First-principles data

Calculations on a (116)-oriented tetragonal Ni2PrSn2 surface (#139) (non-spin-polarized) with r2SCAN yield a work function of 4.0 eV.

Calculations on rhombohedral SbScTe3 (#160) with HSE06+D3 yield a formation energy of -0.8 eV/atom.

With r2SCAN, we obtain for the (321) surface of Y12Pd6Al (Im-3) a work function of 3.3 eV.

Calculations on Cd3BeS4 (Pmn21) with HSE06 yield a theoretical band gap of 2.8 eV.

Calculations on hexagonal InPtSc (#189) with r2SCAN yield a density of 10.12 g/cm³, an energy above competing phases of -31 meV/atom, a cohesive energy of 5.06 eV/atom and a states at Fermi level of 0.75 per eV per atom.

Calculations on AlSiCN (P3m1) with DD-RSH-CAM yield a theoretical excess of the least direct gap over the band gap by DD-RSH-CAM of 0.81 eV.

With HSE06, we obtain for monoclinic Ag4CdGe2S7 (#9) a theoretical least direct gap of 1.95 eV.

Calculations on Sr2Pd2Cd (Immm) with PBEsol yield a resistivity at 300 K of a square wire 8 nm wide of 17.4 μΩ cm.

With Boltzmann equation in r²SCAN+rVV10, we obtain for hexagonal B2C6Ca (#191) (temperature: 300) (remark: without scattering by electrons; metallic, and in good metals electrons carry most of the heat; the lattice part leaves out scattering by electrons, so may be too high) a mean lattice thermal conductivity in r2SCAN with dispersion forces at 300 K of 75.7 W/(m K), a lattice thermal conductivity in its worst direction at 300 K by the Boltzmann equation in r2SCAN of 18.94 W/(m K) and a ratio of the best direction's lattice thermal conductivity to the worst's at 300 K by the Boltzmann equation in r2SCAN of 5.50.

Calculations on orthorhombic CO2Sc3 (#71) with r2SCAN yield a volume of 12 Å³/atom.

Calculations on trigonal BiS3Sb2 (#164) (wavelength: 1550, thickness: 10) with r2SCAN yield a share of sunlight that a flat surface absorbs of 54 %, a transmittance of daylight through a film 10 nm thick of 21 %, a width of the hyperbolic range of photon energy of 0.00 eV and a contrast of the reflectance between polarisations at 1550 nm of 1 points.

With r2SCAN, we obtain for orthorhombic In3N2Sr7 (#65) a ratio of the second-greatest to the greatest of the three principal plasma energies of 0.77, a share of sunlight that a flat surface absorbs of 60 %, a transmittance of daylight through a film 200 nm thick of 0.00 %, a plasmonic quality −ε1/ε2 at 555 nm of 0.00, a reflectance at 555 nm of 42 % and a contrast of the reflectance between polarisations at 555 nm of 23 points.